DFT results

At the Boltzmann equation in r²SCAN level, beta-PtO2 (temperature: 300, grain: 20) shows an orientation-averaged phonon thermal conductivity at 300 K from r²SCAN Boltzmann transport calculations of 124.52 W m-1 K-1, a κ_lat along the lowest-conductivity axis (T = 300 K, BTE, r²SCAN) of 88.54 W m-1 K-1, a ratio of κL in the most conductive direction to that in the least conductive at 300 K (Boltzmann transport, r²SCAN) of 2.17, an average relative linewidth ⟨Γ/ω⟩ at 300 K from the r2SCAN phonon Boltzmann equation of 0.3 %, a coherence fraction κC/(κP + κC) at 300 K from r2SCAN BTE calculations of 0.0 % and a r2SCAN lattice thermal conductivity at 300 K for a grain size of 20 nm of 17.3 W m-1 K-1.
At the DFT (r2SCAN) level, Mg2Ir5GaB2 (No. 127) shows a magnetic moment per atom of 0.00 μB/atom.
At the r²SCAN+rVV10 level, rocksalt LiI shows an enthalpy of formation of -1.36 eV/atom. Experimentally, it has a formation enthalpy of -270.3 kJ/mol (cubic, 298 K).
At the r²SCAN+rVV10 level, Lu2AgCuTe4 (Cm) shows a V/N of 27.9 Å^3/atom.